First-principles data

optB88-vdW run on tantalum carbide (TaC), (110)-cut slab, thickness of about 8 Å, with substitution of the outermost Ta by Zr finished: E_vac − EF = 3.49 eV
PBE+rVV10L run on Fe₂AsI (space group P4mm), 2D sheet, thickness 1 layer (remark: doubtful) finished: E_vac − EF = 5.22 eV
rSCAN run on MoReSe₄ (space group Cm), 2D sheet, 2-layer slab finished: E_vac − EF = 4.38 eV
PBEsol run on AlCu, (110)-cut slab, thickness of about 14 Å, with substitution of the outermost Al by Ga finished: E_vac − EF = 4.59 eV